A C–Nb defect pair (CO–NbZr) in m-ZrO2 (charge 0, spin 1/2, on the O site with 4 Zr at a mean 2.21 Å, about C1 symmetry, nucleus: Zr with 6 O at 2.04 to 2.32 Å and 1 C at 2.27 Å, 2.27 Å from the atom with the most spin) was studied in HSE06 (remark: this charge is never the stable one), where its net spin on the atom (in its Voronoi cell) equals 0.026 electrons, its net s spin on the atom (in its PAW sphere) equals 0.003 electrons, its net p spin on the atom (in its PAW sphere) equals 0.003 electrons, its net d spin on the atom (in its PAW sphere) equals 0.011 electrons and its net f spin on the atom (in its PAW sphere) equals 0.001 electrons. Pca2₁ ZrO2 with 3.12% Zn on cation sites, compensated by vacancies on 1.56% of O sites ((001) film at 0% biaxial strain, one quasi-random Zr31ZnO63 cell, uniform polarization reversal with the polar and spacer layers swapping roles) was studied in LDA (remark: the same calculation in r2SCAN+rVV10 missed its lab check; real films switch at far lower fields), where its intrinsic coercive field from the path's steepest slope (forward) equals 8.2 MV/cm and its intrinsic coercive field from the path's steepest slope (backward) equals 6.0 MV/cm. An O atom (neighbours Ga at 1.87 Å (which has 5 O), Zn at 1.97 Å (4 O), In at 2.18 Å (6 O), In at 2.49 Å (6 O)) in amorphous mixed oxide of indium, gallium and zinc in the atomic proportions 2:1:3 (defect-free, quenched sample 6, 1 eV broadening, energy scale calibrated to ZnO's measured peak) was studied in r2SCAN with a full core hole (remark: not checked against measurements; a learned potential made the glass), where its peak cross-section of the O K-edge absorption (1st of 5 peaks) equals 0.79 Mb, its peak cross-section of the O K-edge absorption (2nd of 5 peaks) equals 0.74 Mb, its peak cross-section of the O K-edge absorption (3rd of 5 peaks) equals 0.62 Mb, its peak cross-section of the O K-edge absorption (4th of 5 peaks) equals 0.58 Mb and its peak cross-section of the O K-edge absorption (5th of 5 peaks) equals 0.46 Mb. Within r2SCAN+rVV10 on r2SCAN geometries, an extra Ni atom in hydrogenated amorphous silicon carbonitride (SiCN:H) with 39% H (charge 0, mean over cells' lowest sites) (remark: not checked against measurements; the glass is a bond-switching model) is found to have a solution energy (against bulk Ni) of 1.31 eV. Within ωB97X-D3(BJ), gaseous V(NtBu)Br3⁻ (doublet, anion of: tribromo(tert-butylimido)vanadium) is found to have a V-N distance of 1.607 Å, a V-Br distance (center to ligand) of 2.425 Å, a smallest Br-V-Br angle of 102 degrees, a largest Br-V-Br angle of 117 degrees, a smallest Br-V-N angle of 102 degrees and a largest Br-V-N angle of 115 degrees. Within HSE06 on r2SCAN geometries, Si3Ge (P-4m2) with a substitutional Sb concentration of 3.8×10²⁰/cm³ (1.04% of Si lattice sites) (ordered alloy, periodic array of neutral dopants, site beside 2 Si and 2 Ge, at the undoped r2SCAN lattice, site symmetry mm2, no spin-orbit coupling) (remark: this method missed its lab check; another form is close in energy, and other methods may prefer it; the sampled k-points may miss some valleys) is found to have a Fermi level above the valence band edge of 1.173 eV, an optical effective mass of the electrons of 0.420 m_e and a unscreened plasma energy of 1.11 eV. gaseous Ni(CO)(PH3) (name: carbonyl(phosphine)nickel) was studied in G0W0@ωB97X-D3(BJ)//ωB97X-D3(BJ) (remark: not checked against measurements), where its binding energy of occupied level 7 (counted from the highest, with levels of like energy grouped) equals 15.2 eV, its binding energy of occupied level 8 (counted from the highest, with levels of like energy grouped) equals 18.4 eV, its binding energy of occupied level 9 (counted from the highest, with levels of like energy grouped) equals 21.8 eV and its binding energy of occupied level 10 (counted from the highest, with levels of like energy grouped) equals 34.2 eV. Within ωB97X-D3(BJ), the gas-phase ligand exchange NiCp(NO) + AlH3 → NiH(NO) + AlH2Cp (remark: spin-contaminated) is found to have a Ni-C distance (reacting bond in the first reactant) of 2.14 Å, a Ni-C Mayer bond order (reacting bond in the first reactant) of 1.74 and a Hirshfeld charge on the Ni in the first reactant of 0.17 e.